Calculated properties

SrNb2O4 [Pbcm], nitrogen incorporated on the oxygen sublattice, lattice site 8e (0.01, 0.14, 0.5), growth environment where the defect forms most readily
functional: r2SCAN with HSE06 band edges
ΔH_f (E_F = E_VBM + E_g/2): 0.41 eV

BiSb3Se6 [P21/m], fluorine incorporated on the selenium sublattice, Wyckoff 2e, x = 0.76, y = 0.25, z = 0.24
functional: r2SCAN+rVV10 with HSE06 band edges
(+/−) CTL above the VBM: 0.71 eV
(+/−) CTL below the CBM: 0.12 eV

wurtzite AlN [P63mc], B on Al's site next to interstitial N
functional: HSE
remark: the host may rearrange around B_Al–N_i(-3); B_Al–N_i(-3) may not be converged
E_bind (energy cost of separating the pair) for B_{Al} (q = 0) + N_{i} (q = -3) -> (B_{Al}-N_{i}) (q = -3): 1.51 eV

half-Heusler TiPtSn(111) surface, Ti-terminated, with Pt beneath, from the bulk band edges
functional: HSE
ionization potential (IP): 4.2 eV

sodium cyanide phase III(111) surface, C-terminated, with Na beneath, from the bulk band edges
functional: HSE
ionization potential (IP): 7.8 eV

Al2O3 (aluminum oxide) [Pna21], oxygen vacancy, at (0.02, 0.17, 0.14), Wyckoff 4a
functional: r2SCAN with HSE06 band edges
no. of unpaired electrons for defect charge +2: 0.00
no. of unpaired electrons for defect charge +1: 1
no. of unpaired electrons for defect charge 0: 0.00
no. of unpaired electrons for defect charge -1: 1

La6PtSn2(11-20) surface [P-62m], La-terminated, with 2 La beneath and, on the other side, terminated by 2 La, with PtSn2 beneath
functional: r²SCAN
avg. surface energy γ_s: 0.78 J/m²
mean tensile surface stress τ (in-plane average): 1.0 N/m

NbS3 (niobium trisulfide) [P21/c], bromine incorporated on the sulfur sublattice, Wyckoff 4e, x = 0.13, y = 0.07, z = 0.92
functional: r2SCAN+rVV10 with HSE06 band edges
E_ZPL (hole capture, initial charge -1): 0.68 eV
lattice relaxation energy for hole capture by the -1 charge state: 0.15 eV
average phonon energy for hole capture in charge state -1: 23 meV
lower bound to the Huang-Rhys S factor for hole capture at a centre in charge state -1: 6.6
classical activation energy for non-radiative capture of a hole by the defect with charge -1: 0.46 eV
PL band maximum ħω_max for radiative capture of a VBM hole in charge state -1: 0.53 eV

BiF5 (bismuth pentafluoride) [I4/m], fluorine vacancy, 8h position, fractional coordinates 0.1, 0.3, 0, at the chemical potentials of the compound's decomposition products
functional: r2SCAN+rVV10 with HSE06 band edges
defect formation energy ΔH_D,q (q = +1, E_F = E_V): -1.35 eV

La2Bi0.467Te0.533O2 [I4/mmm], random mixed crystal
functional: r²SCAN
volume per atom: 23 Å3/atom

VNiP(110) surface [Pnma], P-terminated, with Ni beneath
functional: r²SCAN
surface energy: 2.0 J/m²

C14H8N2O6U [P-1]
functional: HSE
calculated monolayer energy gap: 3.03 eV

Nb2RuPtSn2 [I-42d], (001) surface, ending in Nb2Sn2 over RuPt, from the bulk band edges
functional: HSE
E_vac − E_CBM: 3.7 eV

GaAs (gallium arsenide), complex formed by a gallium vacancy and magnesium incorporated on the gallium sublattice
functional: HSE
remark: Mg_Ga–v_Ga(0) can rearrange into a lower defect; the host may rearrange around Mg_Ga–v_Ga(0); Mg_Ga–v_Ga can rearrange into a lower defect; shallow levels aren't counted
maximum stable charge: 0 e

Sb2Se3 [C2/m], Sb vacancy, site 4i at 0.11 0 0.45, in the growth that favours it most
functional: r2SCAN+rVV10 with HSE06 band edges
defect formation energy ΔH_D,q (q = +1, E_F = E_V): 0.66 eV
defect formation energy ΔH_D,q (q = -1, E_F = E_V): 1.26 eV
defect formation energy ΔH_D,q (q = -3, E_F = E_V): 1.45 eV

Nb1−xMox (x = 0.75) [Im-3m], random mixed crystal
functional: r²SCAN
volume per atom: 16 Å3/atom

Ti2.25Fe0.75AlC [Pm-3m], random mixed crystal
functional: r²SCAN
average sphere-integrated spin moment magnitude per Fe atom: 2.49 μ_B
average sphere-integrated spin moment magnitude per Ti atom: 0.09 μ_B

MgNiO3 [R-3], (01-12) surface, ending in O over O and Mg
functional: r2SCAN+U
calculated surface electronic gap: 1.16 eV

BaCoOS(130) surface [Cmcm], Co-terminated, with Ba beneath, from the bulk band edges
functional: HSE
E_vac − E_CBM: 1.5 eV

(SbxY1−x)2S3 (x = 0.625) [Pnma], random mixed crystal
functional: r2SCAN+rVV10
ΔH_mix: 26.4 meV atom⁻¹
mixing enthalpy interaction parameter: 0.282 eV per shared site
crystallographic density D_x: 4.49 g/cm3
departure of the cell volume from Vegard's law (positive if larger): -0.5 %

MnCo3Ga2(10-10) surface [P-3m1], MnCo2Ga-terminated, with Co2Ga2 beneath
functional: r²SCAN
outward displacement of the outermost Mn atoms relative to the slab centre: 0.08 Å
outward displacement of the outermost Co atoms relative to the slab centre: -0.14 Å
outward displacement of the outermost Ga atoms relative to the slab centre: 0.04 Å

C6H3Cl2OTl [P21/c], carbon vacancy, Wyckoff 4e, x = 0.46, y = 0.19, z = 0.6
functional: HSE
remark: further charges may be stable
(+/0) CTL above the VBM: 0.39 eV
(+/0) CTL below the CBM: 3.40 eV

NiCu(0001) surface [P63/mmc], Cu-terminated, with Ni beneath
functional: r²SCAN
work function Φ: 5.0 eV

wurtzite GaN [P63mc], Ca on Ga's site next to interstitial F
functional: HSE
remark: Ca_Ga–F_i(0) can rearrange into a lower defect; Ca_Ga–F_i can rearrange into a lower defect
(0/−) CTL above the VBM: 0.84 eV
(0/−) CTL below the CBM: 2.35 eV

cubic yttria [Ia-3], complex formed by an oxygen self-interstitial and germanium incorporated on the yttrium sublattice
functional: PBE0
remark: the host may rearrange around Ge_Y–O_i(+3)
E_bind (energy cost of separating the pair) for Ge_{Y} (q = +1) + O_{i} (q = +2) -> (Ge_{Y}-O_{i}) (q = +3): 0.53 eV

WSiO5(10-1) surface [C2/c], terminated by a half layer of SiO, with O beneath, from the bulk band edges
functional: r²SCAN
ionization potential (IP): 9.4 eV

cuprostibite (dicopper antimonide), neutral antimony vacancy, antimony chemical potential at its upper limit
functional: r²SCAN
remark: ends as Cu on Sb's site beside a vacancy of Cu
defect formation enthalpy ΔH_f: 0.8 eV

HfTi3O8(01-1) surface [P-1], TiO-terminated, with a half layer of O and 2 O beneath, from the bulk band edges
functional: HSE
E_vac − E_CBM: 4.4 eV

BiSnSbO6 [P-31c], tin-on-bismuth antisite defect
functional: HSE
(+/−) CTL above the VBM: 1.91 eV
(+/−) CTL below the CBM: 1.53 eV

AgCuZnSiTe4(001) surface [I-4], terminated by Ag (out of AgCu), with 2 Te beneath, from the bulk band edges
functional: HSE
ionization potential (IP): 4.7 eV

Si3N4 [P63/m], Ta migration by the interstitial mechanism, β-phase, charge +2, unpaired electrons: 3
functional: HSE
migration barrier along [0 0 1]: 1.83 eV

Nb2P4O15 [P21], interstitial H
functional: r2SCAN with HSE06 band edges
(+/0) CTL above the VBM: 4.35 eV
(+/0) CTL below the CBM: 0.99 eV